[r2SCAN meta-GGA] Ti2PtNiSi2 (Pmn21), (100) surface, 3.7 Å film: density of states within about 0.2 eV of the Fermi energy = 0.714 states/eV per atom
[WC] PbAlS2F (P4/mmm): calculated energy gap between occupied and unoccupied states = 0.192 eV
[DFT (PBEsol)] Ga3AsSb2 (P3m1, #156) (remark: doubtful): density of states within about 0.2 eV of the Fermi energy = 0.037 states/eV per atom
[r2SCAN meta-GGA] AlGa3N4 (P-43m): ⟨ε_∞⟩ = 5.118
[DFT (PBE)] ScCoTe (110) surface (F-43m, #216), 4.3 Å film: EA = 3.25 eV
[DFT (PBE)] ordered Cd0.5Hg0.5S0.5Se0.5 (11-20) surface (R3m, #160), 4.3 Å film: ionization potential (IP) = 5.69 eV
[DFT-LDA] Bi4SeS3Cl4 (Pm, #6): directional harmonic mean hole mass ⟨1/m_h*⟩⁻¹ = 0.804 m_e
[HSEsol] ordered WS0.5Se1.5 (P3m1, #156), neutral selenium vacancy defect (site 1 of 3), 24-atom cell: calculated widest DOS gap near the Fermi level E_F = 1.066 eV, calculated energy gap between occupied and unoccupied states = 1.066 eV